Computed values

Formula	Symmetry	Case	Theory	Result
HfZrSi2O8	#119	+1% biaxial strain in the (110) plane	DFT-PBE	average electron effective mass 1.83 m_0
ZrSiC2	P63mc	-	DFT-PBE	volume 13 Å3/atom